Simulation summary

* Au₃Ag₃In₂ (#156): PBEsol atomic volume 18.6 Å³/atom